{"formula": "orthorhombic InGa2PSb2", "sg": "No. 44", "case": "uniaxially strained by +2.4% along [100]", "xc": "GGA-PBE", "volume per atom [Å³ per atom]": 29.4}
{"formula": "Ti5Al2C3", "sg": "R-3m", "xc": "PET-MAD-S 1.6 (machine-learned potential)", "volume per atom [Å³ per atom]": 13.2}